DFT results

hexagonal Zr36Cd15In3N19 in P-6m2, V_{N}⁰ center, N-rich conditions
functional: r2SCAN
E_form: -0.08 eV

tetragonal barium titanium germanate (Ba2TiGe2O8) in P4bm, V_{O}⁰ center, O-rich conditions
functional: r2SCAN
E_form: 3.24 eV

triclinic Sr5La3Ru4Ta4O24 in P1, V_{O}⁰ center, O-rich conditions
functional: r2SCAN
E_form: 4.94 eV

cubic RbBa7Zr8O24 in Pm-3m, V_{O}⁰ center, O-rich conditions
functional: r2SCAN
E_form: 0.39 eV

rhombohedral Sr6Cd2As2S5 in R-3m, V_{S}⁰ center, S-rich conditions
functional: r2SCAN
E_form: 5.29 eV

trigonal Rh3CuGa2 in P-3m1, V_{Cu}⁰ center, Cu-rich conditions
functional: r2SCAN
E_form: 1.10 eV

Ti4MoN4 in I4/m, neutral N vacancy, N-rich
functional: r2SCAN
E_form: 3.48 eV

rhombohedral KSr15Ir8Ta8O48 in R3, V_{O}⁰ center, O-rich conditions
functional: r2SCAN
E_form: 4.38 eV

ZrMo2N4 in Pbcn, neutral N vacancy, N-rich
functional: r2SCAN
E_form: 3.01 eV

rhombohedral CdPtO3 in R-3, V_{O}⁰ center, O-rich conditions
functional: r2SCAN
E_form: 2.66 eV

monoclinic NaBiTeS in P2_1/m, V_{Te}⁰ center, Te-rich conditions
functional: r2SCAN+rVV10
E_form: 1.83 eV

orthorhombic Mg2MnN2 in Immm, V_{Mg}⁰ center, Mg-rich conditions
functional: r2SCAN+rVV10
E_form: 1.54 eV

tetragonal Ba3Ni2O6 in I4/mmm, V_{O}⁰ center, O-rich conditions
functional: r2SCAN
E_form: 0.39 eV

Hg4TeS3 in Pmn21, neutral Hg vacancy, Hg-rich
functional: r2SCAN+rVV10
E_form: 1.43 eV

tetragonal ordered Hg0.25Cd0.75In2Se4 in P-42m, V_{In}⁰ center, In-rich conditions
functional: r2SCAN+rVV10
E_form: 3.56 eV

PbAs2O6 in P-31m, neutral O vacancy, O-rich
functional: r2SCAN
E_form: 3.92 eV

Ni2Th13O24 in P4/mmm, neutral O vacancy, O-rich
functional: r2SCAN
E_form: 6.77 eV

Na4CuAgAs2 in C2/m, neutral Ag vacancy, Ag-rich
functional: r2SCAN+rVV10
E_form: 1.21 eV

rhombohedral VSiO3 in R-3, Vac_{V}⁰ center, V-rich conditions
functional: r2SCAN+U
E_form: 1.75 eV

monoclinic Cd9In14GeS32 in C2/m, V_{In}⁰ center, In-rich conditions
functional: r2SCAN
E_form: 4.74 eV

rhombohedral Ag8Ir8O27 in R3m, V_{O}⁰ center, O-rich conditions
functional: r2SCAN
E_form: -0.21 eV

triclinic BeHf4Zr2Cl12 in P-1, V_{Cl}⁰ center, Cl-rich conditions
functional: r2SCAN+rVV10
E_form: 4.75 eV

bronze-phase titanium dioxide, V_{Ti}⁰ center, Ti-rich conditions
functional: r2SCAN
E_form: 13.00 eV

L10 NiPt in P4/mmm, V_{Ni}⁰ center, Ni-rich conditions
functional: r2SCAN
E_form: 1.06 eV

orthorhombic In3SbS2 in Pmn2_1, V_{S}⁰ center, S-rich conditions
functional: r2SCAN+rVV10
E_form: 1.56 eV

cubic Sc8Ag4Ga3Sn in Pm-3m, V_{Ga}⁰ center, Ga-rich conditions
functional: PBEsol
E_form: 2.65 eV

monoclinic LiCa2InAs2Te in C2/m, V_{Te}⁰ center, Te-rich conditions
functional: r2SCAN+rVV10
E_form: 4.06 eV

Ni31MnO32 in P2/m, neutral Ni vacancy, Ni-rich
functional: r2SCAN+U
E_form: 1.64 eV

tetragonal mercury indium selenide (HgIn2Se4) in I-42m, V_{In}⁰ center, In-rich conditions
functional: r2SCAN+rVV10
E_form: 3.98 eV

tetragonal Mg7Zn2As2Te6 in P-4m2, V_{Te}⁰ center, Te-rich conditions
functional: r2SCAN+rVV10
E_form: 3.53 eV

monoclinic Hg2CdS3 in Cc, V_{Cd}⁰ center, Cd-rich conditions
functional: r2SCAN+rVV10
E_form: 3.29 eV

monoclinic VAs2O5 in C2/c, Vac_{As}⁰ center, As-rich conditions
functional: r2SCAN+U
E_form: 2.55 eV